Computed values

* ordered Sn0.6Si0.3Ge0.1 in R3m, no. 160, under uniaxial strain of -0.5% in the [11-20] direction: r²SCAN mean transverse strain 0.147 %
* hexagonal CdS, under uniaxial strain of -2% in the [0001] direction: r²SCAN mean transverse strain 0.661 %
* geikielite (MgTiO3) in R-3, no. 148, under uniaxial strain of -2.4% in the [1-100] direction: r²SCAN mean transverse strain 0.711 %
* Hf2Pd3Ag in P4mm, +1% uniaxial strain along [001]: r²SCAN mean transverse strain -0.310 %